DFT results

MoSi₄Ti₄ (space group P4₁2₁2) was studied in DFT-r2SCAN, where its ρ_calc equals 4.97 g/cm³, its energy above the convex hull of competing phases equals -26 meV per atom, its cohesion energy equals 5.58 eV/atom and its N(EF) equals 0.25 per eV per atom.

Al₆Ca₃O₂₄ScSn₃Y₃ (space group R3̄c) was studied in r2SCAN+rVV10, where its ρ_calc equals 4.68 g/cm³, its energy above the convex hull of competing phases equals 4 meV per atom and its cohesion energy equals 6.37 eV/atom.

molybdic oxide (space group Pa3̄) was studied in r2SCAN+U, where its ρ_calc equals 4.22 g/cm³ and its energy above the convex hull of competing phases equals 10 meV per atom. Experiment gives MoO3 (orthorhombic, Pnma) a density of 4.692 g/cm³.

Within DFT-r2SCAN, NiPd (space group C2/m) is found to have a ρ_calc of 10.53 g/cm³, a cohesion energy of 4.34 eV/atom and a N(EF) of 0.74 per eV per atom.